an O vacancy with 2 Al in place of Zr and Hf beside it near the interface of orthorhombic Hf0.5Zr0.5O2(100) on amorphous SiO2 (0.7 Å into the orthorhombic Hf0.5Zr0.5O2 from interface 1) was studied in r2SCAN (remark: one site in one model; not checked against measurements), where its passivation reaction energy (negative if exothermic) exchanging atoms with fcc Al, hcp Zr and hcp Hf (Fermi level at mid-gap of orthorhombic Hf0.5Zr0.5O2) equals 3.61 eV.